Formula & Space group & Case & Method & Remark & Result \\
\hline
Si on C's site near the interface of nitrided SiO2 on the polar faces of 4H-SiC & - & 3.8 Å into the 4H-SiC from interface 1, the Si face, (0001), of 4H-SiC against nitrided SiO2, at a site bonded to 4 Si & DFT-r2SCAN & one site in one model; the same calculation in HSE06 missed its lab check & (+1/0) charge transition level above the VBM of 4H-SiC 0.07 eV \\
zinc-blende SiGe & F-43m & ($\mathrm{P_{Ge}}$ + $\mathrm{v_{Ge}}$) complex, atomically ordered alloy, net magnetization 1 μB/cell (q = 0), 0 μB/cell (q = -1) & DD-r²SCAN & the same atoms are lower as another defect; it has rearranged away from the named sites; a lower electronic state was found; from an extrapolated curve; such values missed their lab check & reorganisation energy λ for q = 0, starting at the q = -1 equilibrium geometry 0.28 eV \\
amorphous indium gallium oxide with an atomic In:Ga ratio of 1:2 & - & Ga atom (bonded to 4 O; to 5 O without the defect; 2.40 Å from the defect) at an O vacancy (charge 0; the missing O was bonded to 1 In and 2 Ga; nearest metals Ga at 1.7 Å, In at 1.8 Å, Ga at 2.4 Å, Ga at 3.4 Å and Ga at 3.4 Å) & DFT-r2SCAN & such values missed their lab check; a learned potential made the glass; it may ionize in a larger cell; the sign means little, as η is near 1 & NQCC C_Q for Ga-71 -23.8 MHz; η$_{Q}$ 0.99 \\
chlorinated monoclinic HfO2(-111), with 9.2 Cl per nm² & - & reaction Hf* + 4 Cl* + 3 Hacnac(g) → Hf vacancy + HfCl(acnac)3(g) + 3 HCl(g) (acnac = 4-iminopent-2-en-2-olate) at a top Hf atom (originally bonded to 4 O and 3 Cl), 1.31 nm² cell & rev-vdW-DF2//r²SCAN+rVV10 & r2SCAN+rVV10 missed its lab check on which materials etch; includes the strain of a crowded layer; may include a rearrangement of the surface & overall reaction energy per atom removed 0.57 eV \\
chlorine-passivated Si(100)-2×1 surface with a single Cl on every dimer atom & - & Al atom (in C6H18AlN3; bonded to 3 N, and to Cl of the surface) of reacted Al(NMe2)3 (turned into C6H18AlClN3 (with Cl from the slab, on Si)), adsorbed at a surface density of 0.85 × 10¹⁴ per cm² & r²SCAN+rVV10 & other products may be lower & d$_{min}$(Al–N) 1.79 Å; longest Al–N bond length 2.07 Å; r(Al_ads–Cl_surf) 2.16 Å; height above the topmost non-hydrogen atom of the adsorbate-free surface 1.7 Å \\
H diffusion along the Σ5 (310)[001] symmetric tilt grain boundary in fcc Ir & - & - & DFT-PBEsol & the same calculation in r2SCAN missed its lab check & relative energy of substitutional H, referenced to the most stable H state there 1.21 eV; energy of the H interstitial relative to the lowest-energy H configuration there 0.00 eV \\
gaseous SbCl3(thf) & - & name: trichloro(tetrahydrofuran)antimony & PBE0-D3(BJ)//ωB97X-D3(BJ) & not checked against measurements & vertical ionization potential 9.56 eV; adiabatic ionization energy 8.95 eV; EA (vertical) 0.21 eV; adiabatic EA (anion relaxes to weakly associated fragments) 1.74 eV; anion VDE (anion is a weakly bound complex of fragments) 3.67 eV \\
bare rutile SnO$_{2}$(110) & - & ordered monolayer of the sulfonic acid C18H38O3S (R-SO3H → RSO3* + H*, R = octadecyl, H* on a surface anion), surface density 4.66 molecules per nm², 2 in each cell & r²SCAN+rVV10 on rev-vdW-DF2 geometries & not checked against measurements; sensitive to the slab's thickness; not every molecule is bonded to the surface & average reaction energy per adsorbate (uncoated surface and gas as reference, negative = favourable) -3.87 eV \\